Simulation summary

PBEsol predicts that Si: the Si(001) surface with 1 As, 1 Si and 2 H added, structure d71407 has an energy change from the start of -0.63 eV.
r²SCAN gives Ge: the Ge(001) surface with 3 O and 2 H added, structure cf6257 an energy change from the start of -0.04 eV.